Simulation summary

Carbon incorporated on the nitrogen sublattice in beta-silicon nitride [#176] (C_N on the 2c site (3-fold axis), q = +1, off-centre relaxation) was studied in r2SCAN, where its on-site force constant of C (softest direction) equals 12.2 eV/Å², its on-site force constant of C (intermediate direction) equals 29.7 eV/Å² and its on-site force constant of C (stiffest direction) equals 29.7 eV/Å².